Simulation summary

According to learned potential, on a structure that it relaxed and DFT didn't, the (010) surface of YCoGa2 (space group Cmcm) has an E$_{ads}$(N) from an ML potential on its own relaxed geometry without DFT relaxation of -0.72 eV.